DFT results

With DFT (r2SCAN), we obtain for Ca2HfO4 (Pbam) (at 300 K) a median speed (heat carriers along the best direction) of 3.0 km/s and a median lifetime (heat carriers along the best direction) of 6.2 ps. Calculations on magnesium indium selenide (No. 166) (T = 600 K) with r2SCAN+rVV10 yield a median speed (heat carriers along the worst direction) of 1.3 km/s and a median lifetime (heat carriers along the worst direction) of 36 ps. With DFT (r2SCAN), we obtain for ZrTeO5 (No. 15) (T = 600 K) a median speed (heat carriers along the worst direction) of 2.7 km/s and a median lifetime (heat carriers along the worst direction) of 2.9 ps. Calculations on Sc2(TeO3)3 (P63/m) (at 600 K) with DFT (r2SCAN) yield a median speed (heat carriers along the worst direction) of 1.1 km/s and a median lifetime (heat carriers along the worst direction) of 5.9 ps. Calculations on SrRuOsO6 (No. 149) (T = 600 K) with DFT (r2SCAN) yield a median speed (heat carriers along the best direction) of 1.8 km/s and a median lifetime (heat carriers along the best direction) of 4.5 ps. Calculations on BaZnBe2(BO3)2F2 (No. 147) (T = 300 K) with DFT (r2SCAN) yield a median speed (heat carriers along the best direction) of 2.5 km/s and a median lifetime (heat carriers along the best direction) of 4.7 ps. With r2SCAN+rVV10, we obtain for Ba2LaInS5 (No. 36) (T = 300 K) a median speed (heat carriers along the worst direction) of 1.3 km/s and a median lifetime (heat carriers along the worst direction) of 16 ps. With r2SCAN+rVV10, we obtain for Hf2Se3S (No. 164) (T = 600 K) a median speed (heat carriers along the worst direction) of 1.2 km/s and a median lifetime (heat carriers along the worst direction) of 40 ps. With DFT (r2SCAN), we obtain for YTiO3F (No. 12) (T = 600 K) a median speed (heat carriers along the best direction) of 2.6 km/s and a median lifetime (heat carriers along the best direction) of 1.5 ps. With DFT (r2SCAN), we obtain for Mg2AlO2(BO3) (No. 55) (T = 600 K) a median speed (heat carriers along the worst direction) of 3.9 km/s and a median lifetime (heat carriers along the worst direction) of 2.5 ps. Calculations on Cu2MoSe4 (No. 111) (T = 600 K) with r2SCAN+rVV10 yield a median speed (heat carriers along the worst direction) of 1.2 km/s and a median lifetime (heat carriers along the worst direction) of 17 ps. Calculations on vanadium dioxide (No. 87) (T = 600 K) with r2SCAN+U yield a median speed (heat carriers along the worst direction) of 3.4 km/s and a median lifetime (heat carriers along the worst direction) of 11 ps. Calculations on Co2TeO3 (No. 15) (T = 300 K) with r2SCAN+U yield a median speed (heat carriers along the best direction) of 2.5 km/s and a median lifetime (heat carriers along the best direction) of 15 ps. Calculations on GaAlO2 (R-3m) (at 600 K) with DFT (r2SCAN) (remark: These force constants put the top of the spectrum at 736 cm⁻¹, where frozen waves give 822, so the fit is doubtful) yield a median speed (heat carriers along the best direction) of 4.0 km/s and a median lifetime (heat carriers along the best direction) of 2.3 ps. With r2SCAN+rVV10, we obtain for ScSiSe3 (No. 148) (T = 600 K) a median speed (heat carriers along the worst direction) of 1.5 km/s and a median lifetime (heat carriers along the worst direction) of 26 ps. With DFT (r2SCAN), we obtain for BiCdS2Br (No. 12) (T = 300 K) a median speed (heat carriers along the worst direction) of 1.0 km/s and a median lifetime (heat carriers along the worst direction) of 10 ps. With r2SCAN+rVV10, we obtain for RbEuSiS4 (No. 19) (T = 300 K) a median speed (heat carriers along the worst direction) of 1.2 km/s and a median lifetime (heat carriers along the worst direction) of 14 ps. With r2SCAN+rVV10, we obtain for indium(III) chloride (No. 12) (T = 300 K) a median speed (heat carriers along the best direction) of 1.6 km/s and a median lifetime (heat carriers along the best direction) of 11 ps. Calculations on Cs2LiVO4 (No. 36) (T = 300 K) with DFT (r2SCAN) yield a median speed (heat carriers along the worst direction) of 1.3 km/s and a median lifetime (heat carriers along the worst direction) of 8.0 ps. Calculations on Pd2GeO6 (C2/m) (at 600 K) with r2SCAN+rVV10 yield a median speed (heat carriers along the best direction) of 4.1 km/s and a median lifetime (heat carriers along the best direction) of 8.6 ps. Calculations on La3UO6Cl3 (No. 176) (T = 600 K) with DFT (r2SCAN) yield a median speed (heat carriers along the best direction) of 1.8 km/s and a median lifetime (heat carriers along the best direction) of 1.7 ps. Calculations on Pd2SnO6 (No. 12) (T = 300 K) with r2SCAN+rVV10 yield a median speed (heat carriers along the best direction) of 3.7 km/s and a median lifetime (heat carriers along the best direction) of 15 ps. With DFT (r2SCAN), we obtain for orthorhombic MnSb2S4 (T = 300 K) a median speed (heat carriers along the best direction) of 1.6 km/s and a median lifetime (heat carriers along the best direction) of 6.3 ps. With r2SCAN+rVV10, we obtain for tantalum oxytrifluoride (No. 63) (T = 300 K) a median speed (heat carriers along the worst direction) of 1.4 km/s and a median lifetime (heat carriers along the worst direction) of 5.7 ps.